[r²SCAN+SOC] RuSn₂ (space group I4/mcm), magnesium at the tin position (Mg_Sn), 1 in every 16 substituted: density of states within about 0.4 eV of the Fermi level = 0.652 states/eV per atom
[HSE06 hybrid DFT] Hf₂Zr₇ (space group P6̄2m), titanium at the zirconium position (Ti_Zr) (11-fold site), 1 in every 21 substituted: density of states within about 0.4 eV of the Fermi level = 0.811 states/eV per atom
[DFT (PBEsol)] Ti₃Pd (space group Pm3̄n), silver at the palladium position (Ag_Pd), 1 in every 8 substituted: density of states within about 0.4 eV of the Fermi level = 1.300 states/eV per atom
[optB88-vdW] HfZrAsP (space group P63mc), Na substituting for Zr, 1 in 8: density of states within about 0.4 eV of the Fermi level = 0.340 states/eV per atom
[r2SCAN meta-GGA] Ba₅SnGe₂ (space group Fmmm), silicon at the germanium position (Si_Ge), 1 in every 8 substituted: density of states within about 0.4 eV of the Fermi level = 0.418 states/eV per atom
[r2SCAN meta-GGA] PtTe₅ (space group Cmmm) (remark: doubtful): density of states within about 0.4 eV of the Fermi level = 0.280 states/eV per atom
[DFT (PBEsol)] Zr₅Ge₃ (space group Fmmm), antimony at the germanium position (Sb_Ge) (9-fold site), 1 in every 12 substituted: density of states within about 0.4 eV of the Fermi level = 0.872 states/eV per atom
[DFT-LDA] PtNiCu2 (space group I-4m2) (remark: doubtful: the average over energy may be far from the value at the Fermi level itself, and can even change the other way): density of states within about 0.4 eV of the Fermi level = 1.165 states/eV per atom
[r2SCAN meta-GGA] Mg₃ScZr₂ (space group C2/m), neutral magnesium vacancy (V_Mg) (next to 8 Mg, 2 Sc and 2 Zr), 36 atoms per supercell: density of states within about 0.4 eV of the Fermi level = 0.899 states/eV per atom
[r²SCAN+SOC] Hf₂Ge (space group I4/mcm), copper at the germanium position (Cu_Ge), 1 in every 8 substituted: density of states within about 0.4 eV of the Fermi level = 0.581 states/eV per atom
[DFT (PBEsol)] MgCr₅Se₈ (space group I4̄m2), sulfur at the selenium position (S_Se) (next to 4 Cr), 1 in every 16 substituted: density of states within about 0.4 eV of the Fermi level = 0.310 states/eV per atom, spin polarisation near the Fermi level = 97.89 %, net spin moment of the cell = 32 μB, largest spin moment on one atom = 3.512 μB
[r²SCAN+rVV10] FeCo3Ga4 (space group P4/mmm): density of states within about 0.4 eV of the Fermi level = 0.515 states/eV per atom, spin polarisation near the Fermi level = -3.04 %, largest spin moment on one atom = 2.675 μB
[optB88-vdW] BaNi₂SnSb (space group P4/nmm), neutral barium vacancy (V_Ba), 30 atoms per supercell: density of states within about 0.4 eV of the Fermi level = 0.718 states/eV per atom
[r²SCAN-L] Ti₂NbRuAl₄ (space group Pmmm), neutral titanium-on-aluminum antisite (Ti_Al) (next to 4 Al, 4 Nb and 4 Ti), 32 atoms per supercell: density of states within about 0.4 eV of the Fermi level = 0.679 states/eV per atom
[mBEEF] Ti₂Cr₂AlC₃ MAX phase: density of states within about 0.4 eV of the Fermi level = 0.334 states/eV per atom, spin polarisation near the Fermi level = 30.89 %, largest spin moment on one atom = 2.263 μB
[HSE06+D3(BJ)] NbSnTe₂SSe (space group Pm): density of states within about 0.4 eV of the Fermi level = 0.272 states/eV per atom
[HISS] Ca2MgCu3As4 (space group C222), Ag substituting for Cu (4-fold site), 1 in 9: density of states within about 0.4 eV of the Fermi level = 0.078 states/eV per atom
[r2SCAN meta-GGA] SnSi (space group P2₁): density of states within about 0.4 eV of the Fermi level = 0.247 states/eV per atom
[HISS] Sr₂Rh₃PtGa₄ (space group P4̄m2): density of states within about 0.4 eV of the Fermi level = 0.299 states/eV per atom
[GAM] Ag₂Cu (space group P3m1), lithium at the silver position (Li_Ag) (site 6 of 6), 1 in every 24 substituted: density of states within about 0.4 eV of the Fermi level = 0.271 states/eV per atom
[HSE06 hybrid DFT] ZrTi₂V₃C₆ (space group C2/m), manganese at the titanium position (Mn_Ti), 1 in every 4 substituted: density of states within about 0.4 eV of the Fermi level = 0.260 states/eV per atom, spin polarisation near the Fermi level = 27.10 %, net spin moment of the cell = 5.975 μB, largest spin moment on one atom = 3.186 μB
[AM05] W₃P (space group I4̄2m), selenium at the phosphorus position (Se_P), dopant: Se, 25%: density of states within about 0.4 eV of the Fermi level = 0.621 states/eV per atom
[DFT (PBEsol)] RbAgBr₃ (space group I4/m): density of states within about 0.4 eV of the Fermi level = 0.244 states/eV per atom
[DFT (PBEsol)] half-Heusler MgCuSb: density of states within about 0.4 eV of the Fermi level = 0.147 states/eV per atom